| formula | space group | functional | result |
|---|---|---|---|
| La5Ge2Si | I4/mcm, No. 140 | r²SCAN | bulk modulus 52 GPa |
| TiRuAl2 | F-43m | r²SCAN | formation energy -0.6 eV/atom |